* CsCmGeS4 in P2_12_12_1: r2SCAN+rVV10 computed direct band gap 2.88 eV